Computed values

cubic zinc(II) selenide, indium incorporated on the zinc sublattice neighboring nitrogen incorporated on the selenium sublattice, charge state 0, C_3v symmetry by HSE06 at r²SCAN's lattice → mean distance from N to 3 Zn neighbours (for the defect's N, 64-site cell, one k-point) 1.998 Å